[r²SCAN] La1 Ni1 Sn3 in Pm-3m, cubic: E_f = -0.23 eV/atom
[r2SCAN+U] O6 V2 Zn1 in I4/mmm, tetragonal: E_f = -2.18 eV/atom
[r2SCAN+D4] rhombohedral Bi2Se3 in R-3m, rhombohedral: E_f = -0.44 eV/atom [observed: formation enthalpy = -33.45 kcal/mol (298 K, thermochemical measurement)]
[HSEsol] In1 K2 Li3 Te4 in P4_2/nnm, tetragonal: E_f = -1.05 eV/atom
[r2SCAN+rVV10] Ce1 Cl6 Pb1 in P-31c, trigonal: E_f = -1.94 eV/atom
[r²SCAN] Mn1 P1 Pd5 in P4/mmm, tetragonal: E_f = -0.53 eV/atom
[GGA-PBE] Pt1 Rb2 Te2 in Immm, orthorhombic: E_f = -0.81 eV/atom
[r2SCAN+U+rVV10] F4 Mn1 Na1 in C2/m, monoclinic: E_f = -2.89 eV/atom
[GGA-PBE] Cr3 La1 O6 in R3, rhombohedral: E_f = -2.27 eV/atom
[r2SCAN+rVV10] Al2 Ir4 Mn1 Ti1 in P4/mmm, tetragonal: E_f = -0.92 eV/atom
[r2SCAN+rVV10] BaSc2ZrSe6 in R-3: E_f = -1.94 eV/atom
[r²SCAN] EuIrSnGe in Cmc21: E_f = -0.64 eV/atom